CoVMn2Mo2 (space group #12) by DFT (r2SCAN) (remark: doubtful: the reference from which the result counts may be unsound) → formation energy 0.1 eV/atom
NiCoFe3 (space group #99) by DFT-PBEsol → bulk modulus 111 GPa
CeH2P2O6 (space group P-3m1), sheet, 2 layers by r²SCAN+D4 → ionization energy 7.0 eV
ZnHgSe2 (space group #122) by hybrid DFT (HSE06) → calculated band gap 0.9 eV
wolframite-type TaScO4 by DFT (r2SCAN) → volume 12 Å³/atom
Mo4W3Nb4(110) slab (space group #12), 4.4 Å thick film by hybrid DFT (HSE06) → calculated band gap 0.0 eV
Ga3Cs2(101) slab (space group #139), 11.6 Å thick film by BEEF-vdW (remark: doubtful: it includes the strain energy of another functional's geometry) → surface energy 0.0 J/m2
BaMgAl2Si (space group Imm2), neutral Al vacancy (4-fold site), 25-atom cell by hybrid DFT (HSE06) → density of states within about 0.4 eV of the Fermi level 0.274 states/eV per atom